First-principles data

HSE12s gives cubic Co2Np [Fd-3m] a theoretical band gap of 0.00 eV.
rVV10 gives triclinic C3H3N7O3 [P-1] a theoretical band gap of 2.78 eV.
DD-RSH-CAM gives triclinic C6H10Cl4N4Sn [P-1] (under an applied pressure of 1.5 GPa) a theoretical band gap of 3.62 eV.
r²SCAN gives tetragonal Cr8VTaHf2 [P-4m2] a theoretical band gap of 0.00 eV.
HSE06+D3(BJ) gives InSiTe3 [P-31m] (+3% shear strain between [11-20] and [1-100]) a theoretical band gap of 0.90 eV.
HSE06 predicts that orthorhombic AuAg [Pmma] has a theoretical band gap of 0.00 eV.
HSE06 gives tetragonal PtPd2V3 [P4/mmm] ([110] axis strained uniaxially by +0.8%) a theoretical band gap of 0.00 eV.
HSE12s+SOC gives orthorhombic PtZrGe [Pnma] a theoretical band gap of 0.00 eV.
mBEEF predicts that Rb3MnO4 [I-42m] (at 1 GPa) has a theoretical band gap of 2.12 eV.
HSEsol predicts that monoclinic Sn2CuPd2Ni3 [Pm] (using the Ni3Au2CuSn2 cell parameters) has a theoretical band gap of 0.00 eV.
OFR2 predicts that fct PtCo (+3% biaxial strain parallel to (001)) has a theoretical band gap of 0.00 eV. When unstrained PtCo (phase not stated) is measured, the band gap is 0 eV (metallic, no gap).
HISS predicts that tetragonal Lu2Sr2O5 [P4/mmm] has a theoretical band gap of 4.44 eV.
r²SCAN gives NbRh2Al [Fm-3m] a theoretical band gap of 0.00 eV.
v2-sregTM gives Pd2PtNi9 [P4/mmm] a theoretical band gap of 0.00 eV.
PBEsol+DMFT predicts that trigonal Al2CrHf3C2 [P3m1] has a theoretical band gap of 0.00 eV.
HSE06+D3 predicts that tetragonal PdN2F14 [I4/m] (+1.5% biaxial strain parallel to (001)) has a theoretical band gap of 4.75 eV.